DFT results

Task: estimate the HSE06 on r2SCAN geometries result for an extra Ag atom in amorphous La2O3 (charge 0, mean over cells) (remark: not checked against measurements; a learned potential made the glass; the glass settles at the lowest site, which raises the barrier; charge or spin leaves the guest in some cells).
Answer: diffusion barrier for 10 Å of travel starting at the global-minimum site 2.30 eV

Q: What does r2SCAN+rVV10 on rescaled PBEsol geometries give for atomic silicon adsorbed on the (110) surface of Mo (molybdenum) (space group Im-3m) (unreconstructed vicinal (5 4 -1) surface, steps along [1-11], terrace width 11.5 Å, one Si atom per 8.1 Å of step length) (remark: this method missed its lab check)?
A: The energetic preference for the best step site over the best terrace site (positive for accumulation at steps) is 0.79 eV, the change in step formation energy per unit length when Si moves from a terrace site to a step site is -97 meV/Å, the log10 of the step-to-terrace site occupancy ratio (most stable site of each, dilute Boltzmann estimate at 25 °C) is 13.4, the log10 of the step-to-terrace site occupancy ratio (most stable site of each, dilute Boltzmann estimate at 200 °C) is 8.4 and the log10 of the step-to-terrace site occupancy ratio (most stable site of each, dilute Boltzmann estimate at 400 °C) is 5.9.

Task: estimate the HSE06 result for a Ca_Al center in α-alumina (charge 0, spin 1/2, about C1 symmetry, nucleus: Al with 6 O at 1.84 to 2.00 Å, 1.87 Å from the atom with the most spin) (remark: the isotropic part lacks core polarization).
Answer: ²⁷Al principal hyperfine constant A_ii (smallest in magnitude) -9.57 MHz, intermediate-magnitude principal component of A(²⁷Al) -12.3 MHz and largest-magnitude principal value of the ²⁷Al hyperfine tensor -12.5 MHz

Q: What does LAK on r2SCAN geometries give for an O atom (bonded to 2 Ga and 1 Zn; to 3 Ga and 1 Zn without the defect; 1.33 Å from the defect) at an O vacancy (charge +2; the missing O was bonded to 3 Ga and 1 Zn; nearest metals Ga at 1.9 Å, Ga at 2.3 Å, Zn at 2.5 Å, Ga at 2.8 Å and Ga at 3.0 Å) in amorphous Ga-Zn-O with Ga:Zn = 5:1 (remark: such values missed their lab check; a learned potential made the glass; includes a lasting rearrangement of the glass)?
A: The ¹⁷O QCC (C_Q) is 4.57 MHz.

Q: What does ωB97X-D3(BJ) give for the activated complex through which RhH(CO)4 and Ga(CH3)3 exchange ligands in the gas phase to form Rh(CH3)(CO)4 and GaH(CH3)2 (S = 0 pathway)?
A: The d(Ga–H) of the forming bond is 1.65 Å and the Ga–H Mayer bond order (forming bond) is 0.67.

Q: What does r2SCAN give for a Zn atom (bonded to 3 O and 1 H; to 4 O without the defect; 1.88 Å from the defect) at an O vacancy holding one H (charge -1; as H on metal; the missing O was bonded to 4 Zn; nearest metals Zn at 1.9 Å, Zn at 1.9 Å, Zn at 2.0 Å, Zn at 2.5 Å and In at 3.0 Å) in amorphous In-Zn-O with In:Zn = 1:5 (remark: such values missed their lab check; a learned potential made the glass; it may ionize in a larger cell; metals trap two of the electrons, and in HSE06 such forms are almost never as stable as charge +1)?
A: The ⁶⁷Zn quadrupole coupling constant (C_Q) is 28.7 MHz and the electric field gradient asymmetry parameter is 0.61.

Q: What does RPBE ΔSCF on r2SCAN+rVV10 geometries give for an S atom (in C2H5S; bonded to C, and to 3 Ni of the surface) of reacted EtSH (split into C2H5S (on Ni) and H (on Ni)) on pristine Ni(111) (areal coverage of 1.20 per square nanometer) (remark: its lab check passed, but had no case like this; other products may be lower)?
A: The binding energy of the S 2p3/2 photoemission line (zero at the Fermi level, calibrated using one measured line) is 162.36 eV.

Task: estimate the transition-state theory on r2SCAN+rVV10 result for a Nb adatom on Au(111) (remark: this method missed its lab check on barriers; the adatom is metastable, as it's lower once it enters or rearranges the surface; only a scale, as the barrier is under 3 kT).
Answer: surface-diffusion hop rate per path, lowest-barrier direction, 25 °C 1e+12 s⁻¹, surface-diffusion hop rate per path, lowest-barrier direction, 100 °C 1.3e+12 s⁻¹, surface-diffusion hop rate per path, lowest-barrier direction, 250 °C 1.7e+12 s⁻¹ and surface-diffusion hop rate per path, lowest-barrier direction, 400 °C 2e+12 s⁻¹